Computed values

Compound; System; Method; Remark; Binding energy (positive if bound) relative to 2 separate atoms of interstitial F 5.1 Å into the amorphous InGaZnO₄, Fermi level at the VBM of amorphous InGaZnO₄ [eV]; BE (positive if bound) vs. 2 separate interstitial F 5.1 Å into a-InGaZnO₄, E_F at the a-InGaZnO₄ gap centre [eV]; Binding energy relative to 2 separated F interstitials 5.1 Å deep in amorphous InGaZnO₄ (positive for binding), with the Fermi level at the a-InGaZnO₄ CBM [eV]
near-interfacial V_O defect containing 2 added F atoms, a-SiO₂ on a-InGaZnO₄; within non-crystalline InGaZnO₄, 3.3 Å from interface no. 1; HSE06 hybrid DFT; "one site in one model; includes a wider rearrangement of the stack; a lower structure may be missing; not checked against measurements"; -4.12; 1.13; 1.94